Task: estimate the GGA-PBEsol result for Na4La2TcReN8 (space group C2) (remark: doubtful: the cell and its end members may not have kept one structure).
Answer: mixing enthalpy with respect to I-4 Na2LaReN4 and I-4 Na2LaTcN4 0.108 meV/atom